Simulation summary

At the r²SCAN+rVV10 level, a neutral C atom on Si's site in H/Si(001)-(2×1) with ε∥ = −3.0% (2.22 nm² cell) shows a mean length of the C atom's bonds to the host (in the top atomic layer) of 1.94 Å, a mean length of the C atom's bonds to the host (in the second atomic layer) of 1.94 Å, a mean length of the C atom's bonds to the host (in the third atomic layer (between the dimer rows)) of 1.99 Å, a mean length of the C atom's bonds to the host (in the third atomic layer (under a dimer row)) of 1.95 Å, a mean length of the C atom's bonds to the host (in the fourth atomic layer (between the dimer rows)) of 1.99 Å and a mean length of the C atom's bonds to the host (in the fourth atomic layer (under a dimer row)) of 1.96 Å.